DFT results

HSE predicts that the (11-20) surface of La2Zr3Zn2 (R3m) (12.7 Å film) has a work function of 3.39 eV.

HISS predicts that Pt2Pd7 (P-62m) has a density of states within about 0.2 eV of the Fermi level of 1.200 states/eV per atom.

SOGGA gives a W atom occupying a Ti lattice site in Al2Cu2Pd2TiZr (P-4m2) (1 in 4) (remark: doubtful: it includes the strain energy of another functional's geometry) a substitution energy of 2.18 eV.

DD-RSH-CAM predicts that a neutral In-on-Rh antisite in RhInF6 (C2/m) (32-atom cell) has a computed widest gap near the Fermi level of 8.037 eV and a computed gap between filled and empty levels of 8.037 eV.

PET-MAD-S 1.6 (machine-learned potential) gives a neutral Mo vacancy (site 4 of 4) in Mo3Nb2 (P4/mmm) (40-atom cell, Mo-rich) a formation energy of 2.04 eV.

HSE predicts that a W atom occupying a Ta lattice site in double perovskite TaLuBa2O6 (1 in 4) (remark: doubtful: it includes the strain energy of another functional's geometry) has a substitution energy of 3.91 eV.

HSE predicts that a (100) slab of NiYb2BaO5 (about 7 Å thick) (remark: doubtful: the run may have ended in a false, metastable or unconverged electronic or spin state; 4f moments left out) has a largest spin moment on one atom of 1.624 μB.

AM05 predicts that the (100) surface of Rb5Au3O2 (Pbam) (14.6 Å film) has an ionization energy of 2.34 eV.

HSE predicts that the NiPt2Ti3Si3 (11-20) surface (P3m1) (8.1 Å film) has an ionization energy of 4.23 eV.

DFT-LDA predicts that CoCl3 (R-3) (remark: doubtful) has an electron effective mass of 3.83 electron masses.

GGA-PBEsol predicts that the Ni3Rb2S4 (110) surface (Fmmm) (5.0 Å film) has a work function of 3.06 eV.

GGA-PBEsol gives the Hg3SnSe4 (100) surface (I-42m) (12.5 Å film) a surface energy of 0.28 J/m².

DFT-LDA predicts that the SnAgNi2 (100) surface (Ama2) (4.4 Å film) has a work function of 4.83 eV.

When Sn (I41/amd) is measured, the work function is 4.35 eV. MS0 predicts that the (0001) surface of hcp Sn (P63/mmc) (10.7 Å film) has a work function of 4.19 eV.

r2SCAN+rVV10 predicts that the (100) surface of CaTiF6 (C2/m) (8.2 Å film) has an ionization energy of 10.01 eV.

AM05 predicts that a neutral interstitial N atom in ZnAu11Ba (P-1) (26-atom cell) has a density of states within about 0.4 eV of the Fermi level of 0.297 states/eV per atom.